Relaxed structures from a DFT study of these cases:
- a bilayer of MoSSe (S-Mo-Se from the bottom) on MoSSe (Se-Mo-S from the bottom) in AbA BcB stacking; under a vertical pressure of 4 GPa, sites lettered from the bottom, anions in capitals
- a bilayer of MoSSe (S-Mo-Se from the bottom) on MoSSe (Se-Mo-S from the bottom) midway between AbA BcB and AbA CaC stacking; under a vertical pressure of 4 GPa, sites lettered from the bottom, anions in capitals
- a bilayer of MoSSe (S-Mo-Se from the bottom) on MoSSe (Se-Mo-S from the bottom) in AbA AbA stacking; under a vertical pressure of 4 GPa, sites lettered from the bottom, anions in capitals
- a bilayer of MoSSe (S-Mo-Se from the bottom) on MoSSe (Se-Mo-S from the bottom) sliding from AbA BcB to AbA CaC stacking; under a vertical pressure of 4 GPa, sites lettered from the bottom, anions in capitals
- a bilayer of MoSSe (S-Mo-Se from the bottom) on MoSSe (Se-Mo-S from the bottom) with its upper layer shifted 1/6 of the cell's long diagonal from AbA AbA stacking; under a vertical pressure of 4 GPa, sites lettered from the bottom, anions in capitals
- a bilayer of MoSSe (S-Mo-Se from the bottom) on MoSSe (Se-Mo-S from the bottom) with its upper layer shifted 5/12 of the cell's long diagonal from AbA AbA stacking; under a vertical pressure of 4 GPa, sites lettered from the bottom, anions in capitals

They can include metastable forms, forms that only their symmetry keeps from distorting, and reference structures, such as a clean host or a free molecule. Many lattices were held, and may come from another functional.

A free-standing sheet (2 Mo, 2 S and 2 Se atoms), relaxed in r2SCAN+rVV10 under a vertical pressure of 4 GPa:
6
Lattice="2.802 -1.6178 0 2.802 1.6178 0 0 0 24" pbc="T T F"
Se 0 0 7.148
Mo 1.868 0 8.83
S 0 0 10.346
S 0 0 13.654
Mo 1.868 0 15.17
Se 0 0 16.852

A free-standing sheet (2 Mo, 2 S and 2 Se atoms), relaxed in r2SCAN+rVV10 with the layers' lateral shift held under a vertical pressure of 4 GPa:
6
Lattice="2.802 -1.6178 0 2.802 1.6178 0 0 0 24" pbc="T T F"
Se 0.008 0 7.275
Mo 1.869 0 8.957
S 5.595 0 10.472
S 0.943 0 13.528
Mo 2.801 0 15.043
Se 0.926 0 16.725

A free-standing sheet (2 Mo, 2 S and 2 Se atoms), relaxed in r2SCAN+rVV10 under a vertical pressure of 4 GPa:
6
Lattice="2.802 -1.6178 0 2.802 1.6178 0 0 0 24" pbc="T T F"
Se 0 0 7.436
Mo 1.868 0 9.117
S 0 0 10.633
S 1.868 0 13.367
Mo 3.736 0 14.882
Se 1.868 0 16.564

A free-standing sheet (2 Mo, 2 S and 2 Se atoms), relaxed in r2SCAN+rVV10 with the layers' lateral shift held under a vertical pressure of 4 GPa:
6
Lattice="2.802 -1.6178 0 2.802 1.6178 0 0 0 24" pbc="T T F"
Se 5.601 0 7.412
Mo 1.868 0 9.093
S 0.003 0 10.609
S 2.332 0 13.392
Mo 4.204 0 14.906
Se 2.337 0 16.588

A free-standing sheet (2 Mo, 2 S and 2 Se atoms), relaxed in r2SCAN+rVV10 with the layers' lateral shift held under a vertical pressure of 4 GPa:
6
Lattice="2.802 -1.6178 0 2.802 1.6178 0 0 0 24" pbc="T T F"
Se 5.603 0 7.389
Mo 1.868 0 9.071
S 0 0 10.586
S 2.802 0 13.414
Mo 4.67 0 14.929
Se 2.801 0 16.611

A free-standing sheet (2 Mo, 2 S and 2 Se atoms), relaxed in rev-vdW-DF2 under a vertical pressure of 4 GPa:
6
Lattice="2.7953 -1.6139 0 2.7953 1.6139 0 0 0 24" pbc="T T F"
Se 0 0 7.143
Mo 1.864 0 8.843
S 0 0 10.37
S 0 0 13.63
Mo 1.864 0 15.157
Se 0 0 16.857

A free-standing sheet (2 Mo, 2 S and 2 Se atoms), relaxed in rev-vdW-DF2 with the layers' lateral shift held under a vertical pressure of 4 GPa:
6
Lattice="2.7953 -1.6139 0 2.7953 1.6139 0 0 0 24" pbc="T T F"
Se 0.009 0 7.272
Mo 1.864 0 8.971
S 5.581 0 10.498
S 0.941 0 13.502
Mo 2.794 0 15.028
Se 0.923 0 16.728

A free-standing sheet (2 Mo, 2 S and 2 Se atoms), relaxed in rev-vdW-DF2 under a vertical pressure of 4 GPa:
6
Lattice="2.7953 -1.6139 0 2.7953 1.6139 0 0 0 24" pbc="T T F"
Se 0 0 7.443
Mo 1.864 0 9.14
S 0 0 10.669
S 1.864 0 13.332
Mo 3.727 0 14.858
Se 1.864 0 16.558

A free-standing sheet (2 Mo, 2 S and 2 Se atoms), relaxed in rev-vdW-DF2 with the layers' lateral shift held under a vertical pressure of 4 GPa:
6
Lattice="2.7953 -1.6139 0 2.7953 1.6139 0 0 0 24" pbc="T T F"
Se 5.587 0 7.416
Mo 1.864 0 9.115
S 0.004 0 10.643
S 2.326 0 13.358
Mo 4.194 0 14.884
Se 2.332 0 16.584

A free-standing sheet (2 Mo, 2 S and 2 Se atoms), relaxed in rev-vdW-DF2 with the layers' lateral shift held under a vertical pressure of 4 GPa:
6
Lattice="2.7953 -1.6139 0 2.7953 1.6139 0 0 0 24" pbc="T T F"
Se 5.59 0 7.394
Mo 1.864 0 9.093
S 0.001 0 10.62
S 2.796 0 13.38
Mo 4.659 0 14.907
Se 2.794 0 16.606

A free-standing sheet (2 Mo, 2 S and 2 Se atoms), relaxed in optB86b-vdW under a vertical pressure of 4 GPa:
6
Lattice="2.7932 -1.6127 0 2.7932 1.6127 0 0 0 24" pbc="T T F"
Se 0 0 7.14
Mo 1.862 0 8.84
S 0 0 10.368
S 0 0 13.632
Mo 1.862 0 15.16
Se 0 0 16.86

A free-standing sheet (2 Mo, 2 S and 2 Se atoms), relaxed in optB86b-vdW with the layers' lateral shift held under a vertical pressure of 4 GPa:
6
Lattice="2.7932 -1.6127 0 2.7932 1.6127 0 0 0 24" pbc="T T F"
Se 0.009 0 7.267
Mo 1.863 0 8.967
S 5.577 0 10.495
S 0.94 0 13.505
Mo 2.792 0 15.033
Se 0.923 0 16.733

A free-standing sheet (2 Mo, 2 S and 2 Se atoms), relaxed in optB86b-vdW under a vertical pressure of 4 GPa:
6
Lattice="2.7932 -1.6127 0 2.7932 1.6127 0 0 0 24" pbc="T T F"
Se 0 0 7.437
Mo 1.862 0 9.136
S 0 0 10.665
S 1.862 0 13.336
Mo 3.724 0 14.863
Se 1.862 0 16.563

A free-standing sheet (2 Mo, 2 S and 2 Se atoms), relaxed in optB86b-vdW with the layers' lateral shift held under a vertical pressure of 4 GPa:
6
Lattice="2.7932 -1.6127 0 2.7932 1.6127 0 0 0 24" pbc="T T F"
Se 5.583 0 7.411
Mo 1.862 0 9.11
S 0.004 0 10.638
S 2.325 0 13.362
Mo 4.19 0 14.889
Se 2.33 0 16.59

A free-standing sheet (2 Mo, 2 S and 2 Se atoms), relaxed in optB86b-vdW with the layers' lateral shift held under a vertical pressure of 4 GPa:
6
Lattice="2.7932 -1.6127 0 2.7932 1.6127 0 0 0 24" pbc="T T F"
Se 5.585 0 7.388
Mo 1.862 0 9.088
S 0.001 0 10.616
S 2.794 0 13.384
Mo 4.656 0 14.912
Se 2.792 0 16.612

A free-standing sheet (2 Mo, 2 S and 2 Se atoms), relaxed in LDA under a vertical pressure of 4 GPa:
6
Lattice="2.7553 -1.5908 0 2.7553 1.5908 0 0 0 24" pbc="T T F"
Se 0 0 7.189
Mo 1.837 0 8.874
S 0 0 10.388
S 0 0 13.612
Mo 1.837 0 15.126
Se 0 0 16.811

A free-standing sheet (2 Mo, 2 S and 2 Se atoms), relaxed in LDA with the layers' lateral shift held under a vertical pressure of 4 GPa:
6
Lattice="2.7553 -1.5908 0 2.7553 1.5908 0 0 0 24" pbc="T T F"
Se 0.008 0 7.328
Mo 1.838 0 9.013
S 5.501 0 10.527
S 0.927 0 13.473
Mo 2.754 0 14.987
Se 0.911 0 16.672

A free-standing sheet (2 Mo, 2 S and 2 Se atoms), relaxed in LDA under a vertical pressure of 4 GPa:
6
Lattice="2.7553 -1.5908 0 2.7553 1.5908 0 0 0 24" pbc="T T F"
Se 0 0 7.519
Mo 1.837 0 9.202
S 0 0 10.719
S 1.837 0 13.282
Mo 3.674 0 14.797
Se 1.837 0 16.481

A free-standing sheet (2 Mo, 2 S and 2 Se atoms), relaxed in LDA with the layers' lateral shift held under a vertical pressure of 4 GPa:
6
Lattice="2.7553 -1.5908 0 2.7553 1.5908 0 0 0 24" pbc="T T F"
Se 5.506 0 7.49
Mo 1.837 0 9.174
S 0.004 0 10.69
S 2.293 0 13.311
Mo 4.133 0 14.825
Se 2.298 0 16.51

A free-standing sheet (2 Mo, 2 S and 2 Se atoms), relaxed in LDA with the layers' lateral shift held under a vertical pressure of 4 GPa:
6
Lattice="2.7553 -1.5908 0 2.7553 1.5908 0 0 0 24" pbc="T T F"
Se 5.509 0 7.465
Mo 1.837 0 9.15
S 0.001 0 10.664
S 2.756 0 13.336
Mo 4.592 0 14.85
Se 2.754 0 16.535

A free-standing sheet (2 Mo, 2 S and 2 Se atoms), relaxed in r2SCAN+rVV10 with the layers' lateral shift held under a vertical pressure of 4 GPa:
6
Lattice="2.802 -1.6178 0 2.802 1.6178 0 0 0 24" pbc="T T F"
Se 2.802 1.61 7.343
Mo 1.868 -0.001 9.024
S 2.802 -1.609 10.54
S 2.802 0.395 13.46
Mo 4.67 0.406 14.976
Se 2.802 0.413 16.657
